{"compound": "wurtzite aluminium nitride", "space_group": "P6_3mc, hexagonal", "system": "complex formed by a vacancy on the nitrogen sublattice and zirconium substituting for aluminum, charge -1, spin 1/2, about Cs symmetry, nucleus: Al with 4 N at 1.87 to 1.90 Å, 3.32 Å from the atom with the most spin, mean of 2 alike", "method": "HSE06", "remark": "the isotropic part lacks core polarization", "aluminum-27 A-tensor principal value closest to zero [MHz]": 7.15, "²⁷Al principal hyperfine constant Aii (middle in magnitude) [MHz]": 7.26, "largest-magnitude principal component of A(²⁷Al) [MHz]": 9.44}
{"compound": "theta-Al2O3", "space_group": "C2/m", "system": "Mg on Al's site next to a vacancy of O, charge 0, spin 1/2, on the O site with 3 Al at a mean 1.83 Å and the Al site with 6 O at a mean 1.93 Å, about C1 symmetry, nucleus: Al with 5 O at 1.85 to 1.91 Å, 3.45 Å from the atom with the most spin", "method": "HSE06", "remark": "this charge is never the stable one; the isotropic part lacks core polarization", "aluminum-27 A-tensor principal value closest to zero [MHz]": 36.5, "²⁷Al principal hyperfine constant Aii (middle in magnitude) [MHz]": 36.6, "largest-magnitude principal component of A(²⁷Al) [MHz]": 54.0}